DFT results

r²SCAN gives IrGe [Pnma, No. 62] a compression modulus of 185 GPa.
G0W0 from HSE06 predicts that Ge2VO6 [C2/c] has a minimum spin-conserving direct band gap (HSE06+G0W0) of 3.47 eV, an energy separation between spin-up and spin-down conduction band minima from one-shot GW on HSE06 of 0.51 eV, a bandgap from single-shot GW on top of HSE06 of 3.43 eV and an exchange splitting of the valence band maximum from G0W0 on top of HSE06 of 1.86 eV.
r2SCAN+DMFT at 600 K with a fixed double counting, paramagnetic predicts that Ni2HoCaAs2 [P6_3/mmc, No. 194] (remark: 4f levels left out; 4f moments left out) has a paramagnetic DMFT band gap of 0.0 eV, a mass renormalisation factor within DMFT of 1.20, a DMFT Sommerfeld coefficient per mole of formula units of 4.5 mJ/(mol K²), a largest instantaneous local magnetic moment along one axis from DMFT of 0.92 Bohr magnetons and a largest long-time local moment (z component, paramagnetic DMFT) of 0.00 Bohr magnetons.
r²SCAN predicts that Sn2TiO6 [Pbcn, No. 60] (no spin) has a theoretical density of 6.23 g/cc and an atomization energy per atom of 5.47 eV per atom.
r2SCAN+rVV10 gives RhSbS [P2_13, No. 198] a compression modulus of 137 GPa.
PBEsol+DMFT at 600 K with a fixed double counting predicts that IrV2B2 [Pnnm, No. 58] has a percentage of magnetic-ion-derived states at the poorer edge of the DMFT gap Eg, reported as 0 if Eg is zero or set by a wide band of 0.00 %.
r²SCAN gives Ga7InAs8 [F-43m, No. 216] a formation energy from the elements of -0.43 eV per atom.
r²SCAN gives L10 NiFe [P4/mmm, No. 123] a formation energy from the elements of -0.10 eV per atom.
r2SCAN+rVV10 gives pinchite (Hg5O4Cl2) a compression modulus of 69 GPa.
GLLB-SC predicts that YAs3Te6 [P2_1/m, No. 11] has a calculated difference between the direct and fundamental band gaps (GLLB-SC) of 0.10 eV.
HSE gives Rb2AsCl5 [I4mm, No. 107] a calculated Eg^dir of 4.35 eV.
diffusion Monte Carlo on cohesion (with LDA's fixed nodes) predicts that SrBaSiO4 [P-3m1, No. 164] has a diffusion Monte Carlo cohesive energy of 5.98 eV per atom.
r2SCAN+rVV10 predicts that BiLi2Cs [Pmmn, No. 59] has a compression modulus of 16 GPa.
r2SCAN+rVV10 predicts that Ba2HOI [Cmme, No. 67] has a theoretical density of 4.96 g/cc, an energy relative to competing phases of -36 meV per atom and an atomization energy per atom of 4.28 eV per atom.
r²SCAN predicts that a (10-14)-oriented Ba2SrC3O9 surface [P6_3mc, No. 186] (remark: may be polar) has a specific surface energy of 0.69 J m-2.
r²SCAN gives HfYN2 [R-3m, No. 166] a shear modulus of 164.3 GPa and a Young's modulus E of 396 GPa.
r²SCAN predicts that CoY4Te [Pnma, No. 62] has a formation energy from the elements of -0.54 eV per atom.
r²SCAN predicts that a (11-2)-oriented Ti2Li6O7 surface [C2/c, No. 15] has a specific surface energy of 0.85 J m-2.
HSE06, with r2SCAN's spin-orbit correction gives Tl2HgSnTe4 [I-42m] a calculated bandgap of the PV cell absorber of 0.68 eV.
r2SCAN+rVV10 predicts that V5Te8 [C2/m] has a largest local moment of 1.97 Bohr magnetons, a saturation magnetic polarisation Js of 0.33 T, an absolute value of the spin polarization at EF of 80 % and an energy of the lowest non-ferromagnetic order relative to the ferromagnetic state of 16 meV per magnetic atom.
derived from the RPA on the spins' coupling (on r2SCAN+U's orbitals) predicts that pyrochlore V2Lu2O7 (remark: too small to rank the orders) has an energy gain of the best antiparallel spin arrangement over parallel alignment in the random phase approximation of -4 meV per magnetic atom.
r2SCAN+DMFT at 600 K with a fixed double counting gives NiErO3 [Pnma, No. 62] (double counting: fixed, bands: r2scan, kelvin: 600) (remark: 4f levels left out) a percentage of magnetic-ion-derived states at the poorer edge of the DMFT gap Eg, reported as 0 if Eg is zero or set by a wide band of 15 %.
r²SCAN gives CdRh2Fe [Fm-3m, No. 225] a compression modulus of 186 GPa.
HSE predicts that Mg2Cd3TeS4 [I-4m2] has a calculated Eg^dir of 1.87 eV and a calculated band-gap energy (incl. SOC) of 1.63 eV.